At the r2SCAN meta-GGA level, MoRuRhAl (space group No. 99) shows a ρλ figure of merit for basal-plane transport of 7.367 10⁻¹⁶ Ω m² and a ρλ product along [001] of 9.545 10⁻¹⁶ Ω m².

According to DFT (PBE), α-Zr (space group P63/mmc) has a ρλ figure of merit for basal-plane transport of 16.00 10⁻¹⁶ Ω m² and a ρλ product along [001] of 10.50 10⁻¹⁶ Ω m².

At the r2SCAN meta-GGA level, Ta (space group No. 229) (-1% biaxial strain in the (001) plane) shows a ρλ figure of merit for basal-plane transport of 4.246 10⁻¹⁶ Ω m², a ρλ product along [001] of 4.453 10⁻¹⁶ Ω m², an E_strain of 2.191 meV/atom and an average in-plane stress (tensile positive) of -2.106 GPa.

According to DFT (PBEsol), SnAs (space group I4mm) has a ρλ figure of merit for basal-plane transport of 9.480 10⁻¹⁶ Ω m² and a ρλ product along [001] of 48.22 10⁻¹⁶ Ω m².

According to DFT (PBEsol), omega-Ti (at 8 GPa) has a ρλ figure of merit for basal-plane transport of 11.41 10⁻¹⁶ Ω m² and a ρλ product along [001] of 12.63 10⁻¹⁶ Ω m².

At the r2SCAN meta-GGA level, B2 YZn (-1% biaxial strain in the (001) plane) shows a ρλ figure of merit for basal-plane transport of 11.53 10⁻¹⁶ Ω m², a ρλ product along [001] of 10.88 10⁻¹⁶ Ω m², an E_strain of 1.491 meV/atom and an average in-plane stress (tensile positive) of -1.033 GPa.

At the DFT (PBEsol) level, B2 CoAl (space group Pm-3m) (+0.75% biaxial strain in the (111) plane) shows a ρλ figure of merit for basal-plane transport of 16.84 10⁻¹⁶ Ω m², a ρλ product along [001] of 16.80 10⁻¹⁶ Ω m², an E_strain of 1.755 meV/atom and an average in-plane stress (tensile positive) of 3.264 GPa.

At the r2SCAN meta-GGA level, Zr2VN3 (space group P-3m1) (remark: doubtful) shows a ρλ figure of merit for basal-plane transport of 7.847 10⁻¹⁶ Ω m², a ρλ product along [001] of 10.65 10⁻¹⁶ Ω m², an isotropic Poisson ratio (VRH) of 0.262, a polycrystalline longitudinal sound velocity of 8.231 km s⁻¹, a polycrystalline shear wave velocity of 4.677 km s⁻¹ and a Debye temperature from elastic constants of 697.7 K.

According to DFT (PBEsol), tetragonal Pt2Si (+3% biaxial strain in the (001) plane) has a ρλ figure of merit for basal-plane transport of 8.117 10⁻¹⁶ Ω m², a ρλ product along [001] of 16.16 10⁻¹⁶ Ω m², an E_strain of 12.22 meV/atom and an average in-plane stress (tensile positive) of -0.359 GPa.

According to DFT (PBE), hexagonal close-packed Tc has a ρλ figure of merit for basal-plane transport of 5.612 10⁻¹⁶ Ω m² and a ρλ product along [001] of 3.891 10⁻¹⁶ Ω m².

According to r2SCAN meta-GGA, epsilon-ZrH2 (space group I4/mmm) (at 8 GPa) has a ρλ figure of merit for basal-plane transport of 19.59 10⁻¹⁶ Ω m² and a ρλ product along [001] of 17.94 10⁻¹⁶ Ω m².

According to r2SCAN meta-GGA, NbRuRhAl (space group No. 99) has a ρλ figure of merit for basal-plane transport of 10.31 10⁻¹⁶ Ω m² and a ρλ product along [001] of 12.09 10⁻¹⁶ Ω m².

According to r2SCAN meta-GGA, HfTi2C3 (space group No. 164) has a ρλ figure of merit for basal-plane transport of 25.02 10⁻¹⁶ Ω m², a ρλ product along [001] of 23.25 10⁻¹⁶ Ω m², an isotropic Poisson ratio (VRH) of 0.202, a polycrystalline longitudinal sound velocity of 8.006 km s⁻¹, a polycrystalline shear wave velocity of 4.891 km s⁻¹ and a Debye temperature from elastic constants of 724.4 K.

According to DFT (PBE), HfNbC2 (space group No. 164) has a ρλ figure of merit for basal-plane transport of 11.51 10⁻¹⁶ Ω m² and a ρλ product along [001] of 19.48 10⁻¹⁶ Ω m².

According to r2SCAN meta-GGA, gamma-TiAl has a ρλ figure of merit for basal-plane transport of 8.542 10⁻¹⁶ Ω m² and a ρλ product along [001] of 10.66 10⁻¹⁶ Ω m².

According to r2SCAN meta-GGA, NiCuAl (space group I4mm) has a ρλ figure of merit for basal-plane transport of 7.208 10⁻¹⁶ Ω m² and a ρλ product along [001] of 7.805 10⁻¹⁶ Ω m².